La_Mo defect in a free-standing 2H-MoSe2 monolayer | HSE06 hybrid DFT (remark: such sites, shapes and spins missed their lab check) | shortest La–Se interatomic distance at charge +1 2.83 Å | Bader partial charge on the La atom, cell charge +1 1.60 e | shortest La–Se interatomic distance at charge 0 2.85 Å | Bader partial charge on the La atom, cell charge 0 1.58 e | shortest La–Se interatomic distance at charge -1 2.83 Å | Bader partial charge on the La atom, cell charge -1 1.56 e